First-principles data

1. Bi₂InSbTe₆, isolated sheet: PBEsol+D3(BJ) (remark: doubtful) E_vac − E_VBM 5.27 eV
2. Bi₂Sb₄Te₉, isolated sheet, under an in-plane biaxial strain of +2%: HSE06@PBE E_vac − E_VBM 5.43 eV
3. BiInSb₂Te₆, isolated sheet, under an in-plane biaxial strain of +1.2%: PBE+D3 (remark: doubtful) E_vac − E_VBM 5.03 eV
4. GeS, isolated sheet: DFT-HSE06 E_vac − E_VBM 5.54 eV
5. Al₂NCl, isolated sheet: DFT-PBEsol E_vac − E_VBM 5.41 eV
6. Bi₂Se₂Te, isolated sheet, under an in-plane biaxial strain of -1%: HSE06@PBE E_vac − E_VBM 6.22 eV
7. HfSn2S5Se, sheet: PBE0@PBE E_vac − E_VBM 7.02 eV
8. Hf2TiS3Se3, sheet, +2% biaxial strain in its plane: SCAN (remark: doubtful) E_vac − E_VBM 6.16 eV